DFT results

r²SCAN+rVV10 run on a-SiO2 surface, OH coverage 4.1 nm⁻², reaction O-H* + O-AlMeCl* → (O)2AlCl* + CH4 (later ligand exchange; following O-H* + AlMe2Cl → O-AlMeCl* + CH4; the grafted Al is bonded to one O and one OH of the surface), 1.45 nm² simulation cell (remark: one patch of a glass that a learned potential made) finished: TS distance between the H and C atoms that become bonded = 1.52 Å, R(O-H) in the transition-state geometry, bond broken = 1.18 Å, R(Al-C) in the transition-state geometry, bond broken = 2.04 Å, lower bound on the imaginary mode frequency at the first-order saddle point = 1081 cm⁻¹